At the DFT-r2SCAN level, a (103)-oriented tetragonal TcCoIn surface (I4mm, tetragonal) shows an E_surf of 1.4 J/m². According to r²SCAN+rVV10 with HSE06 band edges, a hexagonal InGaO3(0001)/orthorhombic thallium fluoroberyllate (100) stack has a hole barrier from InGaO3 into Tl2BeF4 of -0.490 eV and an electron barrier from Tl2BeF4 into InGaO3 of -2.26 eV. At the r²SCAN+rVV10 level, stannite Cu2CdGeTe4(110) on top of c-BN(110) shows a work of interfacial separation of 0.411 J/m², a shortest interfacial contact distance of 2.11 angstrom and an interface dipole (ID) of -0.0901 eV. At the r²SCAN+rVV10 level, Rh(001) on TiO2-ended SrTiO3(001) (cubic perovskite structure) shows an interface spacing of 2.14 angstrom. At the r²SCAN+rVV10 level, tetragonal tin(101) on top of CrB-type nickel monoboride (010), fit 2 shows a work of interfacial separation of 1.77 J/m², a shortest interfacial contact distance of 2.54 angstrom and a Φ(Sn) − Φ(NiB) of -0.836 eV. At the r²SCAN+rVV10 with HSE06 band edges level, a titanium dioxide (112) [I4_1/amd]/cubic SiGe(110) stack shows a hole barrier from TiO2 into SiGe of -3.29 eV and an electron barrier from SiGe into TiO2 of -0.710 eV. At the r²SCAN+rVV10 level, zinc blende GaN (F-43m, cubic) shows a bulk modulus B of 200 GPa. Measurements on GaN (hexagonal, P63mc) find a bulk modulus of 188 GPa. At the r²SCAN+rVV10 with HSE06 band edges level, F-43m AlP(110) on Pm-3m BaSnO3(100) shows a hole barrier from AlP into BaSnO3 of 2.15 eV and an electron barrier from BaSnO3 into AlP of 1.83 eV. According to r²SCAN+rVV10, mullite-type Bi2Al4O9(100) on top of orthorhombic Bi2GeO5(100), fit 2 has a work of interfacial separation of 0.911 J/m², a shortest interfacial contact distance of 1.81 angstrom and an interface dipole (ID) of -1.47 eV. According to r²SCAN+rVV10, Fm-3m KI(100) on Fd-3m Si(110), fit 2 has a work of interfacial separation of 0.230 J/m², a shortest interfacial contact distance of 2.63 angstrom and an interface dipole (ID) of -1.24 eV. According to HSE06 with spin–orbit coupling, AlP/ZnSe on GaAs0.5P0.5(110) has a hole barrier from AlP into ZnSe of -0.0713 eV, a calculated bandgap of AlP of 2.17 eV and a calculated bandgap of ZnSe of 2.33 eV. At the r²SCAN+rVV10 level, P-6m2 TaN(10-11) on Fm-3m LaN(100) shows a shortest interfacial contact distance of 2.00 angstrom and an interface dipole (ID) of 2.12 eV. According to r²SCAN+rVV10, copper(001) on top of lanthanum oxybromide (001) has an interface spacing of 2.68 angstrom. At the r²SCAN+rVV10 with HSE06 band edges level, Fm-3m RbCl(110) on I-42d CuGaS2(110) shows a hole barrier from RbCl into CuGaS2 of -2.82 eV and an electron barrier from CuGaS2 into RbCl of 1.29 eV. At the r²SCAN+rVV10 with HSE06 band edges level, a tetragonal HgCdTe2(100) [zincblende (110)]/cubic magnesium stannide (110) stack shows a hole barrier from HgCdTe2 into Mg2Sn of -1.05 eV and an electron barrier from Mg2Sn into HgCdTe2 of -0.655 eV. According to r²SCAN+rVV10 with HSE06 band edges, orthorhombic hafnium monosilicide (110) on top of rhombohedral BiAlO3(11-20) (remark: this method failed a lab check: a barrier's change between two metals on one substrate) has a Schottky barrier Φn of 0.625 eV and a Schottky barrier Φp of 3.06 eV. According to r²SCAN+rVV10, P4/nmm AgLaOS(001) on R-3m MgCN2(01-12) has a work of interfacial separation of 0.721 J/m², a shortest interfacial contact distance of 2.31 angstrom and an interface dipole (ID) of -0.342 eV. At the r²SCAN+rVV10 with HSE06 band edges level, monolayer HfSeS stacked on monolayer zirconium disulfide shows an electron barrier from ZrS2 into HfSeS of 0.278 eV. According to r²SCAN+rVV10 with HSE06 band edges, a hexagonal cadmium selenide (11-20)/cubic boron arsenide (110) stack has a hole barrier from CdSe into BAs of -1.10 eV and an electron barrier from BAs into CdSe of -1.39 eV. At the r²SCAN+rVV10 with HSE06 band edges level, P2/c YTaO4(11-1) on P-421m BaS3(001), fit 2 shows a hole barrier from YTaO4 into BaS3 of -1.90 eV and an electron barrier from BaS3 into YTaO4 of 1.28 eV. According to r²SCAN+rVV10, orthorhombic Nb3B4(001) on top of chalcopyrite silver aluminum telluride (101) has a shortest interfacial contact distance of 2.34 angstrom and an interface dipole (ID) of -0.777 eV. At the r²SCAN+rVV10 level, fcc platinum(111) on top of rhombohedral RbLaO2(10-14), fit 3 (remark: this method failed a lab check: work of separation) shows a work of interfacial separation of 1.06 J/m². At the r²SCAN+rVV10 level, tetragonal tantalum phosphide (101) on top of hexagonal tungsten diselenide (0001) shows a shortest interfacial contact distance of 2.94 angstrom and an interface dipole (ID) of 0.337 eV. At the HSE06 with spin–orbit coupling level, the AlGaAs (Al content 87.5%)/InGaP (In content 62.5%) interface, (001) orientation, at the in-plane lattice constant of GaAs shows an electron barrier from Al0.875Ga0.125As into In0.625Ga0.375P of -0.171 eV, a hole barrier from Al0.875Ga0.125As into In0.625Ga0.375P of -0.0486 eV, a calculated bandgap of Al0.875Ga0.125As of 1.96 eV and a calculated bandgap of In0.625Ga0.375P of 1.75 eV. According to r²SCAN+rVV10 with HSE06 band edges, a chalcopyrite magnesium germanium arsenide (001)/cubic titanium nickel tin (100) stack has a hole barrier from MgGeAs2 into TiNiSn of 0.400 eV and an electron barrier from TiNiSn into MgGeAs2 of 1.32 eV. At the a dielectric-dependent hybrid with spin–orbit coupling level, the Sr0.5Ca0.5SnO3/potassium tantalate interface, (001) orientation, at the in-plane lattice constant of Sr0.5Ca0.5SnO3 (remark: this method failed a lab check: barrier for electrons) shows an electron barrier from Sr0.5Ca0.5SnO3 into KTaO3 of -0.360 eV. At the r²SCAN+rVV10 with HSE06 band edges level, P-3m1 SrMg2Sb2(0001) on F-43m GaAs(110), fit 3 shows a hole barrier from SrMg2Sb2 into GaAs of 0.267 eV and an electron barrier from GaAs into SrMg2Sb2 of 0.256 eV. According to r²SCAN+U, monoclinic NiTeO4 (P2_1/c, monoclinic) has a bulk modulus B of 164 GPa. According to r²SCAN with HSE06 band edges, a film of titanium on InAlP2(001) (remark: this method failed a lab check: a barrier's change between two contacts on one III–V crystal; this method failed a lab check: a barrier's change between two nitrides or other such compounds on Si or Ge) has a Schottky barrier Φn of 0.922 eV and a Schottky barrier Φp of 1.31 eV. According to HSE06 with spin–orbit coupling, the gallium antimonide/Hg0.125Cd0.8125Mg0.0625Se interface, (110) orientation, at the in-plane lattice constant of GaSb (remark: this method failed a lab check: barrier for electrons) has an electron barrier from GaSb into Hg0.125Cd0.8125Mg0.0625Se of -0.736 eV. At the a fit to the RPA's screening (on r²SCAN's bands) level, monoclinic ScOF shows an inverse screening length of 1.46 Å⁻¹. At the r²SCAN+rVV10 level, fcc nickel(100) on top of tetragonal dinickel boride (101) shows a work of interfacial separation of 4.64 J/m², a shortest interfacial contact distance of 1.99 angstrom and a Φ(Ni) − Φ(Ni2B) of 0.0828 eV.